Computed values

- Q³ α-cristobalite SiO2(101) surface (4.9 SiOH nm⁻²), band of the umbrella of CH3 bonded to Si (3 modes per cell) at the reacting site before the step O-SiMe3* + SiH2Cl2 → O-SiH2Cl* + SiMe3Cl (earlier: SiMe3(NMe2) binds at O-H and loses NMe2 as HNMe2), cell covering 1.6 square nanometres: rev-vdW-DF2 (remark: such values missed their lab check in r2SCAN+rVV10) intensity-weighted harmonic frequency ΣI_iω_i/ΣI_i 1243 cm⁻¹